Simulation summary

Ag<sub>4</sub>Cu<sub>2</sub>O<sub>8</sub>Zn (I4/mmm) was studied in GAM (remark: doubtful: the cell and its end members may not have kept one structure), where its mixing energy relative to Cu<sub>6</sub>ZnO<sub>8</sub> and Ag<sub>6</sub>ZnO<sub>8</sub> in the Fm-3m structure equals 1.509 meV atom⁻¹.